ScZn₂SbO₆ in R3, neutral oxygen interstitial, 40-atom cell by RS-DDH => calculated largest gap near E_F 4.858 eV, calculated gap between the highest occupied and lowest unoccupied levels 4.858 eV
Y-Pd-Cu-Zn compound Y₄PdCu₂Zn, film with its surfaces parallel to the (112̄0) planes, about 7 Å thick ({110} on the underlying cubic axes) by LDA => density of states within about 0.2 eV of the Fermi energy 0.862 states/eV per atom
ordered In₀.₂₅Al₀.₇₅As(112̄0) slab in P3m1, 4.1 Å film by HSE => surface energy γ 0.5 J/m²
MoRh3Zn2 in P4/mmm, (110) surface, 8.0 Å film by HSE => WF 4.7 eV
tetragonal SrHfO3 in I4/mcm, In substituting for Sr, 1 in 8 by r²SCAN => ΔE_sub 5.7 eV
FeSO₄(1 0 0) slab in Pmn2₁, 8.9 Å film by GGA-PBEsol (remark: not the ground state) => surface energy γ 0.4 J/m²
MgInAlO₄ (magnesium indium aluminum oxide) in Cm by r²SCAN => a 10.29 Å, b 6.070 Å, cell parameter along the c axis 5.997 Å
Pb₃S₂Br₂, film with its surfaces parallel to the (001) planes, about 8 Å thick (on the ordered crystal's own axes), with I for the outermost Br by r²SCAN => valence band maximum below the vacuum level 5.6 eV
Mn-Fe-Ni compound MnFe₃Ni in R3m, (112̄0) facet, 8.5 Å film by r²SCAN (remark: doubtful: it includes the strain energy of another functional's geometry) => surface energy γ 1.6 J/m²
TiPtS₃Se in P3m1, antimony replacing sulfur (site 3 of 3), 1 in 12 by r2SCAN+D3(BJ)-ATM => ΔE_sub 2.3 eV
Ti-Sn compound Ti₅Sn₂ in C2/m by r²SCAN => a 9.732 Å, b 3.805 Å, cell parameter along the c axis 6.886 Å
B₅P₂AsSb₂(0 1 0) slab in Imm2, 5.1 Å film by r2SCAN+SOC (remark: doubtful: the cells may differ in a second way, such as a distortion that only some of them made, so their differences needn't come from the stated change) => calculated band gap 0.0 eV
B-Ta₂O₅, molybdenum replacing tantalum, 25% Mo by evGW@r2SCAN => calculated gap between the highest occupied and lowest unoccupied levels 2.071 eV
Hf-Pt-Ga compound HfPt₆Ga in P4/mmm by r²SCAN => volume per atom 16 Å^3/atom
ordered CaSe₀.₂₅Te₀.₇₅ in Cmmm, iodine replacing selenium, 1 in 4 by optB86b-vdW => calculated largest gap near E_F 1.623 eV, calculated gap between the highest occupied and lowest unoccupied levels 0.000 eV
SrCaAl₄O₈ (strontium calcium aluminum oxide) in Imm2, nitrogen replacing oxygen (site 1 of 3), 1 in 24 by LDA => net spin magnetic moment per cell 1 μ_B, largest on-site spin moment 0.693 μ_B
Li₄V₄Os₄SnPb₃ in P4̄3m by HSE => crystal density 11.89 g/cc, average nearest-neighbor distance 2.683 Å, a 6.231 Å, average distance between Sn and its 8 nearest neighbours 2.670 Å, average distance between Pb and its 8 nearest neighbours 2.707 Å
LaCu3P2 in C2/m, (100) surface, 13.2 Å film by HSE => density of states within about 0.2 eV of the Fermi energy 0.258 states/eV per atom
Pd8SnAs2 in P-1, (100) surface, 4.5 Å film by HSE (remark: doubtful: it includes the strain energy of another functional's geometry) => surface energy γ 1.1 J/m²
La8PtAs3Te4 in R-3m, neutral Te vacancy (site 2 of 2), 32-atom cell by r²SCAN => density of states within about 0.4 eV of the Fermi energy 0.694 states/eV per atom
Ca3PbH2 in Cmcm by r²SCAN => formation enthalpy -0.7 eV/atom
CdHgZn₂Te₄ (cadmium mercury zinc telluride) in R3m, magnesium replacing zinc (site 2 of 2), 1 in 8 by r2SCAN+SOC (remark: doubtful: it includes the strain energy of another functional's geometry) => ΔE_sub -1.0 eV
AgInSe₂ (silver indium selenide) in R3̄m, (112̄0) facet, 9.9 Å film by HSE (remark: doubtful) => calculated smallest valence-to-conduction band gap at the same k-point 0.441 eV [measured: bulk AgInSe2 (chalcopyrite, I-42d): band gap = 1.2 eV (direct)]
In₃PAs₂ in P2₁, germanium replacing indium (site 2 of 3), 1 in 12 by GGA-PBEsol (remark: doubtful) => ΔE_sub 1.0 eV